Calculated properties

aqueous conversion of [Sn(C2H3O2)(OH)(H2O)] (distorted trigonal pyramidal, singlet, ligand bound by 1 carboxyl O) to [Sn(C2H3O2)(OH)(H2O)] (seesaw, singlet, ligand bound by 2 carboxyl O), ligand, in any protonation state: acetate
functional: PBE0-D3(BJ)/SMD//B3LYP-D4 with no outer waters
remark: not checked against measurements
standard Gibbs energy change at 25 °C: 1.9 kJ/mol